Simulation summary

Formula  Symmetry  Case  Method  Remark  Result
Rh2Cu2Zn3  R-3m  (0001) surface, 6.0 Å film  r2SCAN+SOC  -  density of electronic states g(E) within roughly 0.2 eV on either side of the Fermi level 0.690 states/eV per atom
rhombohedral La2Rh3Au  R-3m  Cu substituting for Rh (CuRh), 1 of 12 replaced  GGA-PBEsol  -  density of electronic states g(E) within roughly 0.4 eV on either side of the Fermi level 0.647 states/eV per atom
tetragonal ordered LaIn0.5Ga0.5  P4/mmm  Zn substituting for Ga (ZnGa), 1 of 8 replaced  r²SCAN  -  unit-cell parameter a 3.849 Å; unit-cell parameter c 7.793 Å; ⟨d⟩ from the doped site to its 8 NNs 3.290 Å; change in average atomic volume 0.001 %
monoclinic Hg6SeTe5  P2  -  r²SCAN  -  unit-cell parameter a 7.976 Å; length of lattice vector b 4.691 Å; unit-cell parameter c 10.31 Å
trigonal RbLiRhF6 (11-20)  P312  thickness t = 7.9 Å  HSE  -  calculated band gap 0.83 eV
tetragonal Ti6Ga2N  P4/mmm  -  GGA-PBEsol  -  density of electronic states g(E) within roughly 0.4 eV on either side of the Fermi level 1.061 states/eV per atom
L12-ordered Fe3Pt  -  Au substituting for Fe (AuFe), 1 of 24 replaced  BEEF-vdW  -  density of electronic states g(E) within roughly 0.4 eV on either side of the Fermi level 1.078 states/eV per atom; electron spin polarization in an energy window around E_F -46.14 %; maximum spin magnetic moment on a single atom 2.734 μ_B
tetragonal Ta4RhCo  P4/mcc  Fe substituting for Co (FeCo), 1 of 4 replaced  MS-PBEl  -  density of electronic states g(E) within roughly 0.4 eV on either side of the Fermi level 0.868 states/eV per atom
Au7Sb3  C2/m  Bi substituting for Sb (10-fold site), 8.33% Bi  GGA-PBEsol  -  unit-cell parameter a 19.82 Å; length of lattice vector b 3.703 Å; unit-cell parameter c 5.703 Å; ⟨d⟩ from the doped site to its 10 NNs 3.007 Å; change in average atomic volume 0.513 %
tetragonal Mn2FeAl3  P4/mmm  -  GGA-PBEsol  -  density of electronic states g(E) within roughly 0.2 eV on either side of the Fermi level 0.719 states/eV per atom; electron spin polarization in an energy window around E_F -46.07 %; maximum spin magnetic moment on a single atom 2.028 μ_B
Ba2Zn  I4/mmm  -  r²SCAN  -  density of electronic states g(E) within roughly 0.2 eV on either side of the Fermi level 0.992 states/eV per atom; mean Fermi velocity ⟨v_F⟩ 4.229 10⁵ m/s
orthorhombic PtNi5Al6  Cmmm  -  r²SCAN  -  density of electronic states g(E) within roughly 0.4 eV on either side of the Fermi level 0.418 states/eV per atom
monoclinic Na2AcBiSe4  P2/m  Hf substituting for Ac (HfAc), 1 of 4 replaced  HSE  doubtful: it includes the strain energy of another functional's geometry  substitution energy E_sub 2.43 eV
hexagonal Mg3PtGa3Ge2  P-62m  As substituting for Ge (AsGe), with 25% arsenic  TPSS  -  density of electronic states g(E) within roughly 0.4 eV on either side of the Fermi level 0.243 states/eV per atom
TiMn2Ga3  Cmmm  (100) surface, 3.8 Å film  GGA-PBEsol  doubtful  density of electronic states g(E) within roughly 0.2 eV on either side of the Fermi level 0.667 states/eV per atom; electron spin polarization in an energy window around E_F 24.13 %; maximum spin magnetic moment on a single atom 2.555 μ_B
tetragonal Pt2CuZn (100)  I4/mmm  thickness t = 9.9 Å  HSE  -  density of electronic states g(E) within roughly 0.2 eV on either side of the Fermi level 0.260 states/eV per atom
monoclinic CdSnAsSb (010)  Cc  thickness t = 4.5 Å  HLE16  -  calculated direct gap E_g,dir 1.179 eV
tetragonal Sr2Au3Al4Sb  P-4m2  Zn substituting for Au (ZnAu) (4-fold site), 1 of 12 replaced  HSE  -  density of electronic states g(E) within roughly 0.4 eV on either side of the Fermi level 0.358 states/eV per atom
Y2IrNiAl  Imm2  -  LDA  -  density of electronic states g(E) within roughly 0.4 eV on either side of the Fermi level 0.760 states/eV per atom
Zr4NbZn5  P4/mmm  (110) surface, 7.1 Å film  HSEsol  -  calculated band gap 0.00 eV
ScAu  -  (110)-cut slab, ≈14-Å-thick layer  GGA-PBEsol  -  density of electronic states g(E) within roughly 0.2 eV on either side of the Fermi level 0.901 states/eV per atom
orthorhombic Ba2Sc2O5  Ima2  neutral O vacancy defect (VO) (6-fold site), cell size N_atoms = 36  B3LYP  doubtful: a hybrid seldom loses a moment, so this one has probably kept a false state from its start  calculated maximum gap around the Fermi energy 2.558 eV; net spin magnetisation per cell 0.000 μ_B; maximum spin magnetic moment on a single atom 0.079 μ_B
tetragonal Mg2Pt4Pd2B  I4/mmm  -  GGA-PBEsol  without LO-TO splitting  highest Γ-point phonon frequency 655 cm-1
NiCu2Al  I-4m2  neutral Cu vacancy (site 1 of 2), 32-atom cell  vdW-DF  -  density of electronic states g(E) within roughly 0.4 eV on either side of the Fermi level 0.407 states/eV per atom
orthorhombic VWAsP (100)  Pmn2_1  thickness t = 9.8 Å  HSE  -  density of electronic states g(E) within roughly 0.2 eV on either side of the Fermi level 0.394 states/eV per atom
tetragonal Sc5Ag4In (110)  P4/mmm  thickness t = 9.6 Å  HSEsol  -  calculated band gap 0.00 eV
hexagonal CaNi2Zn3  P6/mmm  Cu substituting for Ni (CuNi), 1 of 12 replaced  r²SCAN  -  substitution energy E_sub 0.31 eV
monoclinic RbZnI3  C2/m  neutral Rb vacancy defect (VRb), cell size N_atoms = 30  HSE  -  calculated maximum gap around the Fermi energy 4.167 eV; calculated energy gap between occupied and unoccupied states 0.000 eV
corundum-type In2S3  -  Pd substituting for In (PdIn), 1 of 12 replaced  r²SCAN  -  unit-cell parameter a 6.566 Å; unit-cell parameter c 17.63 Å; ⟨d⟩ from the doped site to its 6 NNs 2.485 Å; change in average atomic volume -1.674 %
cubic V6RuPd  Pm-3  neutral vanadium-on-Ru antisite defect, cell size N_atoms = 32  HSE  -  density of electronic states g(E) within roughly 0.4 eV on either side of the Fermi level 0.597 states/eV per atom
orthorhombic ordered Sn0.5Ge0.5Te (100)  Fdd2  thickness t = 10.8 Å  GGA-PBEsol  doubtful: the gap is so narrow that the bands may be crossed or inverted  calculated direct gap E_g,dir 0.082 eV
monoclinic Sb8Te3  C2/m  neutral Sb self-interstitial (Sb(i)), cell size N_atoms = 33  rev-vdW-DF2  -  density of electronic states g(E) within roughly 0.4 eV on either side of the Fermi level 0.308 states/eV per atom